Computed values

At the DD-PBE0 on HSE06 geometries level, interstitial O next to interstitial O in monoclinic ZrO2 [P21/c] (charge +1, spin 1/2, about C1 symmetry, nucleus: Zr with 8 O at 2.10 to 2.28 Å, 2.22 Å from the atom with the most spin) (remark: the isotropic part is numerically unsure by about 3 MHz; the isotropic part lacks core polarization) shows an isotropic ⁹¹Zr hyperfine coupling a of 7.91 MHz.
At the PBEsol on HSE06 geometries level, an oxygen–hafnium divacancy (V<sub>O</sub>–V<sub>Hf</sub>) in monoclinic ordered Hf<sub>0.5</sub>Zr<sub>0.5</sub>O<sub>2</sub> [Pc, #7] (polar orthorhombic phase, Hf and Zr in alternate (001) planes, charge -1, spin 1/2, on the O site with 2 Hf and 1 Zr at a mean 2.11 Å, about C1 symmetry, nucleus: Zr with 7 O at 2.10 to 2.25 Å, 2.1 Å from the atom with the most spin) (remark: this charge is never the stable one; the isotropic part is numerically unsure by about 3 MHz; the isotropic part lacks core polarization) shows an isotropic ⁹¹Zr hyperfine coupling a of 7.79 MHz.